HSE predicts that a dangling bond on a Ga atom bonded to three N, with H added, near the interface of Si3N4 on the polar orientations of GaN (Ga-face GaN(0001)/Si3N4, interface no. 1, 0.6 Å on the GaN side) (remark: one site in one model; a lower structure may be missing; not checked against measurements) has an E_bind(H) w.r.t. H_i 4.9 Å into GaN, positive if bound, EF = E_midgap of GaN of 0.33 eV.